PBEsol run on hexagonal niobium disilicide, (0001)-oriented surface, 4.4 Å film finished: mean NN distance = 2.564 Å, extent of the slab's atomic coordinates along the surface normal = 2.301 Å, minimum interatomic distance = 2.564 Å
PBEsol run on Ta2TiC3 (space group P-3m1, no. 164), (10-10)-oriented surface, 10.8 Å film finished: mean NN distance = 2.074 Å, extent of the slab's atomic coordinates along the surface normal = 9.502 Å, minimum interatomic distance = 2.001 Å
PBEsol run on Pd2Au (space group Cmcm), (001) surface, 5.9 Å film finished: mean NN distance = 2.746 Å, extent of the slab's atomic coordinates along the surface normal = 4.043 Å, minimum interatomic distance = 2.726 Å
LDA run on ordered In0.6Al0.4P0.8As0.2 (space group R3m, no. 160), (11-20)-oriented surface, 8.1 Å film finished: mean NN distance = 2.412 Å, extent of the slab's atomic coordinates along the surface normal = 7.125 Å, minimum interatomic distance = 2.317 Å
rev-vdW-DF2 run on GeSe2 (germanium(IV) selenide) (space group P-3m1, no. 164), two-dimensional structure, 1 layer finished: mean NN distance = 2.581 Å, vertical distance between the top and bottom atoms = 3.052 Å, cell parameter a = 3.604 Å
LDA run on TaNiAl2 (space group I-4m2, no. 119), (100)-oriented surface, 5.6 Å film finished: mean NN distance = 2.569 Å, extent of the slab's atomic coordinates along the surface normal = 3.989 Å, minimum interatomic distance = 2.503 Å
PBEsol run on ScTaB2 (space group Pmn21), (100) surface, 7.8 Å film finished: mean NN distance = 2.063 Å, extent of the slab's atomic coordinates along the surface normal = 6.685 Å, minimum interatomic distance = 1.739 Å
PBE run on CoFe (space group R-3m), (11-20) surface, 6.3 Å film finished: mean NN distance = 2.429 Å, extent of the slab's atomic coordinates along the surface normal = 5.035 Å, minimum interatomic distance = 2.363 Å